First-principles data

The (112) surface plane of Cu6Sn5 intermetallic (space group No. 15) was studied in RPBE (remark: on (112), O next to Cu and Sn, H to Cu), where its RPBE dissociative adsorption energy of H2O (adjacent fragments) equals 0.56 eV.